We ran r2SCAN on U₆Mn (#140) and found that its magnetic moment on the manganese atom is -1.67 Bohr magnetons.
We ran r²SCAN+rVV10 on Na3LaNp2Te6 (C2/m) and found that its magnetic moment on the neptunium atom is 3.85 Bohr magnetons.
We ran r²SCAN+rVV10 on Rb2Pa2PuTe6 (C2/m) and found that its magnetic moment on the protactinium atom is 1.21 Bohr magnetons and its magnetic moment on the plutonium atom is 5.26 Bohr magnetons.
We ran r2SCAN on EuGdAlO₄ (#107) and found that its magnetic moment on the europium atom is -6.58 Bohr magnetons and its magnetic moment on the gadolinium atom is 6.81 Bohr magnetons.
When CaPu(PO₄)₂ (#12) is calculated with r²SCAN+U, the magnetic moment on the plutonium atom is 3.57 Bohr magnetons.
When Hf₂ZrV₉ (#166) is calculated with r2SCAN, the magnetic moment on the zirconium atom is 0.09 Bohr magnetons.
When Sr₂RuTaO₆ (#12) is calculated with r2SCAN, the magnetic moment on the ruthenium atom is 0.61 Bohr magnetons.
When K3Cu2ZnF9 (P-3m1) is calculated with r2SCAN, the magnetic moment on the copper atom is 0.76 Bohr magnetons.
We ran r2SCAN on FeRhPtCu (#216) and found that its magnetic moment on the iron atom is 3.40 Bohr magnetons, its magnetic moment on the rhodium atom is 0.80 Bohr magnetons and its magnetic moment on the platinum atom is 0.41 Bohr magnetons.
When LaMoFe₁₁ (#44) is calculated with r2SCAN, the magnetic moment on the lanthanum atom is -0.32 Bohr magnetons and the magnetic moment on the molybdenum atom is -0.85 Bohr magnetons.
When HfVZn4 (F-43m) is calculated with r2SCAN, the magnetic moment on the hafnium atom is 0.05 Bohr magnetons and the magnetic moment on the vanadium atom is 2.47 Bohr magnetons.
We ran r²SCAN+U on LiCaMoF₆ (#102) and found that its magnetic moment on the molybdenum atom is 1.76 Bohr magnetons.
We ran r2SCAN on Sc8RhSn2 (Immm) and found that its magnetic moment on the rhodium atom is -0.05 Bohr magnetons and its magnetic moment on the tin atom is -0.09 Bohr magnetons.
When CrTa₂Se₆ (#12) is calculated with r²SCAN+rVV10, the magnetic moment on the chromium atom is 2.71 Bohr magnetons and the magnetic moment on the tantalum atom is -0.06 Bohr magnetons.
We ran r²SCAN+U on InCrVF₆ (#149) and found that its magnetic moment on the chromium atom is 2.45 Bohr magnetons and its magnetic moment on the vanadium atom is 2.27 Bohr magnetons.
We ran r2SCAN on Zr6CoAl2 (P-62m) and found that its magnetic moment on the cobalt atom is 0.11 Bohr magnetons.
We ran r2SCAN on MnFe8 (I4/mmm) and found that its magnetic moment on the manganese atom is -3.56 Bohr magnetons.
When TlVBr₄ (#12) is calculated with r²SCAN+U+rVV10, the magnetic moment on the vanadium atom is 1.88 Bohr magnetons.
When C₂₀H₂₂CuN₄O₈ (#2) is calculated with r²SCAN+rVV10, the magnetic moment on the copper atom is 0.71 Bohr magnetons.
When (ClO₂)RhF₅ (#14) is calculated with r²SCAN+rVV10, the magnetic moment on the rhodium atom is 0.54 Bohr magnetons.
When MgNi₂ (#227) is calculated with r2SCAN, the magnetic moment on the nickel atom is 0.33 Bohr magnetons.
We ran r2SCAN on Ni₂Rh₅Pt (#139) and found that its magnetic moment on the nickel atom is 1.04 Bohr magnetons and its magnetic moment on the platinum atom is 0.26 Bohr magnetons.
When Cr₃Se₂S₂ (#12) is calculated with r2SCAN, the magnetic moment on the selenium atom is -0.14 Bohr magnetons and the magnetic moment on the sulfur atom is -0.08 Bohr magnetons.
When BaMg₃₀CrO₃₂ (#123) is calculated with r²SCAN+U, the magnetic moment on the chromium atom is 3.15 Bohr magnetons.